| Crystal | Space group | System | Theory | Result | experiment |
|---|---|---|---|---|---|
| zinc-blende CuCl | F-43m | - | r²SCAN | magnetic moment per atom 0.00 Bohr magnetons per atom | - |
| trigonal NaGaTi<sub>2</sub>O<sub>2</sub> | P-3m1 | - | r²SCAN | magnetic moment per atom 0.00 Bohr magnetons per atom | - |
| orthorhombic HgZn<sub>2</sub>S<sub>3</sub> | Cmc2<sub>1</sub> | - | r2SCAN+rVV10 | volume per atom 21.2 A^3/atom | - |
| tetragonal TiAl<sub>4</sub>C<sub>4</sub> | I4/m | - | r²SCAN | magnetic moment per atom 0.00 Bohr magnetons per atom | - |
| orthorhombic Ba<sub>2</sub>CaGa | Cmmm | - | r²SCAN | magnetic moment per atom 0.11 Bohr magnetons per atom | - |
| triclinic Zr<sub>11</sub>NbSbTe<sub>3</sub> | P1 | - | r²SCAN | magnetic moment per atom 0.00 Bohr magnetons per atom | - |
| (H3O)ReO4 | P41 | - | DD-r2SCANH with spin-orbit coupling | E<sub>g</sub>^dir − E<sub>g</sub> (DD-r2SCANH) 0.00 eV | - |
| CaPd3In2 | P6mm | - | r²SCAN | magnetic moment per atom 0.00 Bohr magnetons per atom | - |
| tetragonal CsTaO<sub>3</sub> | P4mm | - | a learned potential, which relaxed it where DFT didn't | MLIP-relaxed volume 17.64 A^3/atom; ΔE<sub>f</sub> (MLIP-only relaxation) -2.815 eV atom⁻¹; energy above hull (E<sub>hull</sub>) from relaxation with only a machine learning interatomic potential 53 meV atom⁻¹ | - |
| orthorhombic Ba<sub>3</sub>SnS | Pnma | - | r2SCAN+rVV10 | volume per atom 41.4 A^3/atom | - |
| monoclinic NaLuF<sub>4</sub> | P2<sub>1</sub>/c | - | r2SCAN, of the electrons alone, at long wavelengths | index of refraction (n) 1.419; optical birefringence 0.025 | - |
| cubic Li<sub>2</sub>NiPb | F-43m | - | r²SCAN | magnetic moment per atom 0.00 Bohr magnetons per atom | - |
| hexagonal KHgBi | P6<sub>3</sub>/mmc | - | r2SCAN+rVV10 | heat of formation -0.36 eV atom⁻¹ | - |
| hexagonal Tl<sub>2</sub>Sb | P-62m | - | r²SCAN | intrinsic resistivity at 300 K 154.9 μΩ-cm | - |
| monoclinic TiO<sub>2</sub> | P2/m | - | r²SCAN | magnetic moment per atom 0.00 Bohr magnetons per atom | - |
| orthorhombic La<sub>2</sub>SnS<sub>5</sub> | Pbam | - | Boltzmann equation in r2SCAN | average lattice thermal conductivity at room temperature from the Boltzmann transport equation with r2SCAN 2.20 W m⁻¹ K⁻¹ | - |
| MgPt4Al4 | R-3m | - | PBE | calculated bandgap energy 0.00 eV | - |
| rhombohedral LuCuHgSe<sub>3</sub> | R3m | - | PBE | calculated bandgap energy 0.31 eV | - |
| trigonal Pb<sub>3</sub>InS<sub>3</sub>Br | P3m1 | - | r2SCAN+rVV10 | volume per atom 28.4 A^3/atom | - |
| rhombohedral CsRhSeS | R3m | - | r2SCAN+rVV10 | highest Γ-point phonon frequency without LO–TO splitting 308 1/cm; strongest Raman mode frequency 210 1/cm; differential Raman cross-section per unit volume of the most intense peak above 50 cm⁻¹ 3973.7 10⁻⁹ per cm and steradian; combined scattering efficiency of all Raman peaks above 50 cm⁻¹ (longitudinal optical phonons omitted) 7258.0 10⁻⁹ per cm and steradian; integrated intensity of the dominant Raman line normalised to the sum over all lines above 50 cm⁻¹ (LO lines excluded) 55 % | - |
| hexagonal KGeSb | P6<sub>3</sub>mc | - | r2SCAN+rVV10 | volume per atom 31.5 A^3/atom | - |
| tetragonal Mg<sub>3</sub>CuHg<sub>5</sub> | I4mm | - | r²SCAN | volume per atom 19.9 A^3/atom | - |
| monoclinic TlAu(CN)<sub>4</sub> | C2/m | gap: own, wavelength: 589, thickness: 500 | r2SCAN with independent particles and r2SCAN's gap, at 589 nm | real part of the refractive index at 589 nm (provided the direct gap exceeds the photon energy) 1.85; birefringence at 589 nm (if below the direct band gap) 0.351 | - |
| cubic RbMnCl<sub>3</sub> | Pm-3m | - | r2SCAN+U+rVV10 | density 3.21 g cm⁻³; ΔE vs. competing phases -11 meV atom⁻¹ | RbMnCl3 (hexagonal, hexagonal BaTiO3 type, P63/mmc): density 3.09 g/cm³ (pycnometry) |